Compound & Space group & System & Method & Result \\
\hline
Ti₃OsB₄ & Amm2, #38 & - & DFT-r2SCAN & volumetric mass density 7.74 g/cm3; energy relative to the most stable decomposition products 224 meV per atom; crystal binding energy relative to isolated atoms 6.68 eV per atom; N(EF) 0.24 per eV per atom \\
CsErTe₂ & P6₃/mmc, #194 & - & full matrix elements in PBEsol, on HSE06's bands & hole mobility μh (full matrix elements) 19 cm²/Vs \\
LaAgOTe & P4/nmm & - & strained cells' levels (r2SCAN, without spin-orbit coupling) & hole deformation potential 2.7 eV \\
Cs6PbF8 & R-3 & - & PBE0 & calculated smallest direct gap 6.87 eV; volumetric mass density 4.94 g/cm3; energy relative to the most stable decomposition products 43 meV per atom \\
CaAg10Al2 & Fmmm & (111) surface & DFT-r2SCAN & surface energy 0.94 J m-2 \\
HfCoGe & P6̄2m, #189 & - & r2SCAN+DMFT at 600 K with a fixed double counting & relative change in ρ at one-tenth of the assumed scattering rate 65 % \\
monoclinic SrBiO₃ & - & temperature: 900, bands: hse06, doping: 19 & r2SCAN's bands fitted to HSE06's (with spin-orbit coupling) & Eg used (HSE06+SOC, < 0 for band overlap) 1.23 eV \\
CuPt-ordered GaAlAs₂ & - & - & HSE06 with independent particles & electronic dielectric constant ε∞ (HSE06, IPA) 8.82; α at 248 nm based on the HSE06 electronic structure 157.62 per μm \\
C49 HfGe₂ & - & - & DFT-r2SCAN & r2SCAN-calculated λ × mean-squared phonon energy 119 meV²; electron-phonon-coupling-weighted log-average phonon energy 16.3 meV \\
Ag₃GeS₄ & I4̄2m, #121 & - & r2SCAN, from the Fermi surface & average unscreened plasma frequency 2.18 eV \\
CuInTeS & I2₁2₁2₁, #24 & - & HSE06+D3 & calculated smallest direct gap 1.01 eV; calculated band gap including spin-orbit coupling 0.87 eV; volumetric mass density 5.71 g/cm3; energy relative to the most stable decomposition products 44 meV per atom \\
Ag₂CuAsSe₄ & I4̄, #82 & - & r2SCAN+rVV10 & volumetric mass density 5.81 g/cm3; energy relative to the most stable decomposition products 34 meV per atom; crystal binding energy relative to isolated atoms 3.14 eV per atom; N(EF) 0.01 per eV per atom \\